monoclinic ZrHfN2 [C2/m], +1.6% (010) biaxial strain by PBEsol => density of states within about 0.2 eV of the Fermi level 0.313 states/eV per atom, energy relative to the unstrained cell 9.578 meV/atom, mean in-plane stress, positive in tension 8.267 GPa
CoAgSi2 [Pmn21], at 6 GPa by vdW-DF-C09 => density of states within about 0.2 eV of the Fermi level 0.400 states/eV per atom
antifluorite magnesium stannide, +4.5% shear, axes [001] and [110] by PBE => density of states within about 0.2 eV of the Fermi level 0.108 states/eV per atom, energy relative to the unstrained cell 4.753 meV/atom, shear stress 1.290 GPa
tetragonal RuTi [P4/nmm], fixed TiCu cell by PBE+SOC => density of states within about 0.2 eV of the Fermi level 0.808 states/eV per atom, mean Fermi velocity 3.337 10⁵ m/s
Cd3B2Si3C2 [P-6m2] by revPBE => density of states within about 0.2 eV of the Fermi level 0.247 states/eV per atom
hexagonal MoWO2S2 [P-6m2], (0001) plane strained biaxially by +2%, remaining dimensions unchanged by PBE+D3(BJ) => density of states within about 0.2 eV of the Fermi level 0.138 states/eV per atom, energy relative to the unstrained cell 13.59 meV/atom, mean in-plane stress, positive in tension 7.606 GPa
monoclinic NiPt3GeSi3 [Pm], (001) plane strained biaxially by +1.6%, remaining dimensions unchanged by r²SCAN => density of states within about 0.2 eV of the Fermi level 0.277 states/eV per atom
tetragonal CoPtFeMn [P4mm] by PBEsol => density of states within about 0.2 eV of the Fermi level 0.793 states/eV per atom, mean Fermi velocity 2.967 10⁵ m/s, spin polarisation near the Fermi level -41.06 %, largest spin moment on one atom 3.289 μB
HfAu [Pm-3m], on the lattice of HfCu by PBE => density of states within about 0.2 eV of the Fermi level 1.042 states/eV per atom, mean Fermi velocity 4.653 10⁵ m/s, elastic constant C11 261.0 GPa, elastic constant C12 273.3 GPa, elastic constant C44 69.84 GPa
cubic ScInO3 [Pm-3m] by revTPSS => density of states within about 0.2 eV of the Fermi level 0.458 states/eV per atom
trigonal GeSbCl [P3m1] by PBEsol => density of states within about 0.2 eV of the Fermi level 0.318 states/eV per atom, mean Fermi velocity 4.467 10⁵ m/s
trigonal MoVSe3Te [P3m1] by rev-vdW-DF2 => density of states within about 0.2 eV of the Fermi level 0.333 states/eV per atom, spin polarisation near the Fermi level -45.16 %, largest spin moment on one atom 0.844 μB